First-principles data

At the SG4 level, the (10-10) surface of AgGa3Al [P63mc] (10.2 Å film) (remark: doubtful) shows a density of electronic states g(E) within roughly 0.2 eV on either side of the Fermi level of 0.347 states/eV per atom.

According to rev-vdW-DF2, In-site Ge (site 1 of 2) in Pd3InAs [P1] (1 in 6) (remark: doubtful: it includes the strain energy of another functional's geometry) has a ΔE_sub of 0.27 eV.

According to GGA-PBEsol, a (101)-oriented film of WSi (about 11 Å thick) has a density of electronic states g(E) within roughly 0.2 eV on either side of the Fermi level of 0.352 states/eV per atom.

At the GGA-PBEsol level, Sr2Au2Sb [Immm] shows a density of electronic states g(E) within roughly 0.2 eV on either side of the Fermi level of 0.484 states/eV per atom.

According to rVV10, a free-standing 2D crystal of GaBNP [C2/m] (2 layers) has an electron affinity of 4.02 eV.

At the BLYP level, OsTlCl6 [R-3m] shows a maximum atom-resolved spin moment of 1.694 μ_B.

At the HSE level, the (001) surface of TiGaAl [I41/amd] (6.0 Å film) (remark: doubtful: it includes the strain energy of another functional's geometry) shows a surface formation energy of 1.76 J/m^2.

At the vdW-DF3-opt1 level, the (010) face of HfPd6Zn5 [Cmmm] (18.1 Å film) shows a density of electronic states g(E) within roughly 0.2 eV on either side of the Fermi level of 0.472 states/eV per atom.

At the HSE level, vanadium-site Sn in Ta6VRu [I4/mmm] (1 in 4) shows a ΔE_sub of 0.99 eV.

According to GGA-PBEsol, the (101) face of Sc3CuAl2 [P4/mmm] (15.3 Å film) has a WF of 3.71 eV.

According to r2SCAN-L, a free-standing 2D crystal of ZrSnS2Se2 [C2/m] (3 layers) has an ionisation energy of 6.31 eV.

At the HSE level, the (100) face of Pt7Ag4 [C2/m] (8.9 Å film) shows a computed bandgap of 0.00 eV.